Within HSE06, Sb3Te4 in Cmmm is found to have a theoretical band gap of 0.00 eV. Within PBEsol, VFe5Pd2 in No. 139 (remark: doubtful) is found to have a lattice constant a of 3.876 Å, a lattice constant c of 12.98 Å, a density of 9.242 g/cm³, a mean distance to the nearest neighbour of 2.478 Å and a mean distance from V to its 12 nearest neighbours of 2.531 Å. Within r2SCAN, Au substituting for Tl in Cs2NaTlF6 in Fm-3m (1 in 4) is found to have a net spin moment of the cell of 2 μB and a largest spin moment on one atom of 1.086 μB. Within M06-SX, ZnN6 in No. 1 is found to have a theoretical widest gap near the Fermi level of 5.507 eV and a theoretical gap between filled and empty levels of 5.507 eV. Tin substituting for bismuth in FeBi2HfO6 in No. 14 (1/8 substitution) was studied in revPBE0, where its net spin moment of the cell equals 17 μB and its largest spin moment on one atom equals 4.206 μB. Within MGGAC, the (100) face of ScRh2Si2 in No. 139 (7.9 Å slab) is found to have a density of states within about 0.2 eV of the Fermi level of 0.476 states/eV per atom. Within r2SCAN, the (110) face of Rh8Co in No. 139 (11.3 Å slab) (remark: not the ground state) is found to have a magnetic moment of 0.62 μB/atom. Within r²SCAN+D4, BSi2P in No. 122 is found to have a theoretical band gap of 0.53 eV.